{"compound": "bare monoclinic HfO2(-111)", "system": "C atom (in C3H8N; bonded to 3 H and N) of the adsorbed product of the step Hf(NEtMe)4 → Hf(NEtMe)3* + NEtMe*, coverage 0.76 per nm²", "method": "r2SCAN+rVV10", "remark": "the product may have lower forms", "C-H bond length (min) [angstrom]": 1.09, "maximum C–H bond length [angstrom]": 1.10, "bond length d(C-N) [angstrom]": 1.45, "height h above the top non-H atom of the adsorbate-free slab [angstrom]": 2.0}